Computed values

Crystal; Space group; System; Method; Remark; Result
SiC; #216; in biaxial tension in (111), equal strains in the plane, free along its normal; HSE06 on r2SCAN geometries; not checked against measurements; ideal biaxial strength (estimated at r2SCAN's peak strain) 50.0 GPa
InAs; #216; in biaxial tension in (110), equal strains in the plane, free along its normal; HSE06 on r2SCAN geometries; not checked against measurements; ideal biaxial strength (estimated at r2SCAN's peak strain) 10.1 GPa
PtAl2; Fm-3m; fluorite-type structure, in biaxial tension in (111), equal strains in the plane, free along its normal; RPBE; "not checked against measurements; in r2SCAN an instability sets in before the peak"; "ideal biaxial strength (first peak of the true stress) 20.1 GPa; engineering biaxial strain at the peak stress 18 %"
CoAl; #221; in biaxial tension in (111), equal strains in the plane, free along its normal; PBEsol; not checked against measurements; "ideal biaxial strength (first peak of the true stress) 35.4 GPa; engineering biaxial strain at the peak stress 20 %"